{"formula": "magnesium selenide", "sg": "Cm, #8", "xc": "GGA-PBEsol", "V/N [Å^3/atom]": 26.1}
{"formula": "TiNi martensite (001) surface", "case": "4.6 Å thick", "xc": "HSE", "calculated electronic band gap [eV]": 0.00, "observed": "bulk TiNi (martensite, P21/m): band gap = 0 eV (metallic, no gap)"}